1. zinc-blende ZnTe, Ru$_{i}$ center: hybrid DFT (HSE06) (remark: a lower state may be missing; this method missed its lab check on levels) zero-phonon energy for electron capture at a centre of charge +1 1.53 eV, reorganisation energy λ for electron capture by a centre of charge +1 0.34 eV, average phonon energy for electron capture in charge state +1 15 meV, Huang–Rhys factor (lower bound) for electron capture in the +1 charge state 22.8, classical nonradiative multiphonon (NMP) barrier for electron capture in charge state +1 1.05 eV, peak photon energy emitted if electron capture by the +1 charge state is radiative 1.19 eV
2. anosovite-type tritantalum pentanitride, Cr$_{Ta}$ center, 8f site, 6-fold N coordination, ⟨d⟩ = 2.09 Å: r2SCAN with HSE06 band edges (remark: a charge may not be stable; this method missed its lab check on levels) zero-phonon energy for electron capture at a centre of charge 0 1.28 eV, reorganisation energy λ for electron capture by a centre of charge 0 0.80 eV, average phonon energy for electron capture in charge state 0 68 meV, Huang–Rhys factor (lower bound) for electron capture in the 0 charge state 11.7, classical nonradiative multiphonon (NMP) barrier for electron capture in charge state 0 0.07 eV